First-principles data

Within DFT-PBE, Ga3Zn2Ni8Ge3 [R3] is found to have an E_f of -0.33 eV atom⁻¹.
MgBaSe2 [R-3m] was studied in r²SCAN+rVV10, where its E_f equals -1.82 eV atom⁻¹.
Within DFT (r2SCAN), CaBr2O6 [Fdd2] is found to have an E_f of -0.69 eV atom⁻¹. In experiments on CaBr2O6 (phase not stated), the formation enthalpy is -163.9 kcal/mol (298 K).
Within r²SCAN+U, β-Co2SiO4 is found to have an E_f of -2.05 eV atom⁻¹. Measurements on Co2SiO4 (Pnma) find a formation enthalpy of -353 kcal/mol (single crystal, 298 K).
ZrI2Br [C2/m] was studied in hybrid DFT (HSE06), where its E_f equals -1.24 eV atom⁻¹.
AlBa3Sb3 [Cmce] was studied in r²SCAN+rVV10, where its E_f equals -1.14 eV atom⁻¹.
CoHfSc2 [Cmcm] was studied in DFT-PBE, where its E_f equals -0.20 eV atom⁻¹.
Within HSE06+D3, BiLaOSe2 [R-3m] is found to have an E_f of -1.85 eV atom⁻¹.
OsU2C2 [I4/mmm] was studied in DFT-PBE, where its E_f equals -0.20 eV atom⁻¹.
Within DFT (r2SCAN), CsHgBr3 [P63/mmc] is found to have an E_f of -1.17 eV atom⁻¹.
MnLaC [P4/nmm] was studied in DFT (r2SCAN), where its E_f equals -0.16 eV atom⁻¹.
Within r²SCAN+U+rVV10, Li7V2O2Cl9 [P-1] is found to have an E_f of -1.99 eV atom⁻¹.